## monoclinic WMo$_2$NbTe$_8$ (Pm)
PBE+D3(BJ) results
average nearest-neighbor distance at the 8-coordinate Nb site: 2.820 Å